## am-InGaZnO₄, H atom (neighbours In at 1.90 Å (which has 5 O), Zn at 1.96 Å (3 O), In at 1.98 Å (4 O); nearest O at 2.60 and 2.65 Å) at an O vacancy holding two H (charge 0; as two H on metals; the missing O was bonded to 3 In and 1 Zn; nearest metals In at 1.8 Å, Zn at 2.0 Å, In at 2.2 Å, In at 2.6 Å and Ga at 3.5 Å)
HSE06 on r²SCAN geometries results
remark: such values missed their lab check, which had only other elements; a learned potential made the glass; includes a lasting rearrangement of the glass
²H NMR quadrupolar coupling parameter C_Q: 0.054 MHz
EFG asymmetry parameter η: 0.48

## α-cristobalite SiO₂(101) with 4.9 single Si-OH groups per nm², reaction O-Mo(NtBu)2(NMe2)* + H → O-Mo(NtBu)2* + HNMe2 (ligand's removal by a hydrogen atom; following O-H* + Mo(NtBu)2(NMe2)2 → O-Mo(NtBu)2(NMe2)* + HNMe2; the grafted Mo is bonded to one O of the surface), slab model with a 1.63 nm² lateral cell
HSE06-D3(BJ)//r²SCAN+rVV10 results
remark: not checked against measurements
transition-state energy relative to the separated reactants: -0.55 eV
backward barrier from the adsorbed products: 1.65 eV
energetic span of the reaction path, desorption included (largest rise from any state to a later one): 1.47 eV